Calculated properties

r2SCAN predicts that the (0 1 0) surface plane of Mn2FeAl [#47] (Mn-terminated, with Fe beneath and, on the other side, Mn-terminated, with Al beneath) has a γ_avg of 1.91 J/m² and an average of the principal surface stresses (mean of both faces, tension positive) of 0.5 N/m. r2SCAN predicts that the (1 1 1) surface plane of Rh2MnAl [#225] (terminated by half a layer of Rh, with Al beneath and, on the other side, terminated by half a layer of Rh, with Mn beneath) has a γ_avg of 2.54 J/m² and an average of the principal surface stresses (mean of both faces, tension positive) of 2.0 N/m.